Calculated properties

AlB2-type LuB2 (P6/mmm) was studied in GGA-PBE, where its formation energy equals -0.7 eV/atom.